When kesterite Li2CuPS4 is calculated with PET-OMAD-S (machine-learned potential), the c44 is 29.62 GPa, the Poisson's ratio from the Hill-averaged bulk and shear moduli is 0.330, the polycrystalline longitudinal sound velocity is 5.127 km s⁻¹, the S-wave velocity of the polycrystalline material is 2.585 km s⁻¹ and the Debye temperature from elastic wave velocities is 327.9 K.
We ran DFT-PBEsol on Li1 Ni7 (Fm-3m) and found that its c44 is 139.5 GPa, its largest atomic spin magnetic moment is 0.575 μ_B, its Poisson's ratio from the Hill-averaged bulk and shear moduli is 0.288, its polycrystalline longitudinal sound velocity is 6.187 km s⁻¹, its S-wave velocity of the polycrystalline material is 3.373 km s⁻¹ and its Debye temperature from elastic wave velocities is 514.4 K.
We ran MACE-MPA-0 (machine-learned potential) on Ba2Au2SnAs (P-6m2) and found that its c44 is 22.36 GPa, its Poisson's ratio from the Hill-averaged bulk and shear moduli is 0.265, its polycrystalline longitudinal sound velocity is 3.001 km s⁻¹, its S-wave velocity of the polycrystalline material is 1.696 km s⁻¹ and its Debye temperature from elastic wave velocities is 179.8 K.
When Mg4AuAl (I422) is calculated with EAM (force field) (remark: doubtful: it relaxed to a cell whose proportions differ from the given one's by over 8%), the c44 is 25.97 GPa, the Poisson's ratio from the Hill-averaged bulk and shear moduli is 0.404, the polycrystalline longitudinal sound velocity is 4.272 km s⁻¹, the S-wave velocity of the polycrystalline material is 1.716 km s⁻¹ and the Debye temperature from elastic wave velocities is 209.4 K.
We ran Stillinger-Weber (force field) on S2 Te1 Zn3 (I-4m2) and found that its c44 is 26.62 GPa, its Poisson's ratio from the Hill-averaged bulk and shear moduli is 0.354, its polycrystalline longitudinal sound velocity is 5.229 km s⁻¹, its S-wave velocity of the polycrystalline material is 2.484 km s⁻¹ and its Debye temperature from elastic wave velocities is 293.4 K.
When Ag2HfP2 (P-3m1) is calculated with hybrid DFT (HSE06), the c44 is 69.80 GPa, the Poisson's ratio from the Hill-averaged bulk and shear moduli is 0.285, the polycrystalline longitudinal sound velocity is 4.638 km s⁻¹, the S-wave velocity of the polycrystalline material is 2.544 km s⁻¹ and the Debye temperature from elastic wave velocities is 319.7 K.
When Hf1 O4 Sn2 (P42/mbc) is calculated with CHGNet 0.3.0 (machine-learned potential), the c44 is 16.83 GPa and the Poisson's ratio from the Hill-averaged bulk and shear moduli is 0.293.
We ran PET-OMAD-S (machine-learned potential) on Ca1 Sc3 (P-6m2) and found that its c44 is 16.10 GPa, its Poisson's ratio from the Hill-averaged bulk and shear moduli is 0.275, its polycrystalline longitudinal sound velocity is 4.931 km s⁻¹, its S-wave velocity of the polycrystalline material is 2.747 km s⁻¹ and its Debye temperature from elastic wave velocities is 305.0 K.
We ran MACE-MPA-0 (machine-learned potential) on Ca1 Mg2 O8 P2 (P-3) and found that its c44 is 26.48 GPa, its Poisson's ratio from the Hill-averaged bulk and shear moduli is 0.326, its polycrystalline longitudinal sound velocity is 6.836 km s⁻¹, its S-wave velocity of the polycrystalline material is 3.475 km s⁻¹ and its Debye temperature from elastic wave velocities is 483.0 K.
When Ti6AuTe2 (P-62m) is calculated with PET-OMAD-S (machine-learned potential), the c44 is 51.14 GPa, the Poisson's ratio from the Hill-averaged bulk and shear moduli is 0.333, the polycrystalline longitudinal sound velocity is 4.983 km s⁻¹, the S-wave velocity of the polycrystalline material is 2.492 km s⁻¹ and the Debye temperature from elastic wave velocities is 318.2 K.
We ran Stillinger-Weber (force field) on Cd7 S4 Se3 (R3m) and found that its c44 is 34.08 GPa, its Poisson's ratio from the Hill-averaged bulk and shear moduli is 0.238, its polycrystalline longitudinal sound velocity is 4.507 km s⁻¹, its S-wave velocity of the polycrystalline material is 2.643 km s⁻¹ and its Debye temperature from elastic wave velocities is 294.4 K.
When Ni2 P2 Zr1 (P-3m1) is calculated with PET-OMAD-S (machine-learned potential), the c44 is 59.74 GPa, the Poisson's ratio from the Hill-averaged bulk and shear moduli is 0.328, the polycrystalline longitudinal sound velocity is 6.215 km s⁻¹, the S-wave velocity of the polycrystalline material is 3.144 km s⁻¹ and the Debye temperature from elastic wave velocities is 435.0 K.